Computed values

DFT (PBEsol) run on Sc3AsSeS (Imm2), -0.5% biaxial strain in the (001) plane finished: mean atomic volume = 19 Å³ per atom
HSE06 hybrid DFT run on Rb2ZnH4 (I4/mmm) (remark: doubtful: it includes the strain energy of another functional's geometry) finished: formation enthalpy = -0.1 eV per atom
r2SCAN meta-GGA run on Ca3Cu2O5 (Immm), +1% biaxial strain in the (010) plane, other dimensions held finished: average distance from each atom to its closest neighbor = 2.069 angstrom, shortest bond length from O to its first coordination sphere = 1.904 angstrom, longest center-to-vertex distance in the O coordination polyhedron = 1.958 angstrom
r2SCAN meta-GGA run on Cu2AuSn (P4/mmm) finished: formation enthalpy = 0.0 eV per atom
HSE06 hybrid DFT run on Ag6PNbS8 (P-4m2) finished: formation enthalpy = -0.4 eV per atom
GW (G0W0@r2SCAN) run on GeC (P3m1) finished: calculated bandgap energy = 2.6 eV
vdW-DF2 run on KPrS2 (R-3m), -1.6% (0001) biaxial strain finished: calculated bandgap energy = 0.0 eV
HSE06 hybrid DFT run on Sc4InGaN2 (P-6m2) finished: calculated bandgap energy = 0.0 eV